| Compound | Space group | System | Method | Result |
|---|---|---|---|---|
| Ti2SnS6 | P-31m, No. 162 | Bi-on-Ti substitution, 1/6 substitution | r²SCAN+D3(BJ) | density of states within about 0.4 eV of the Fermi level 0.178 states/eV per atom |
| Ge5Si | P-62m, No. 189 | (10-11) face, hydrogen-terminated film, 8.8 Å thick | PBEsol | ionization potential 4.67 eV |
| eta2-AlCu | C2/m | - | mBEEF | density of states within about 0.4 eV of the Fermi level 0.202 states/eV per atom |
| Hf2SnGeO8 | Pm | N substituting for O (site 5 of 8), 1 in 16 | PBEsol | substitution energy 5.37 eV |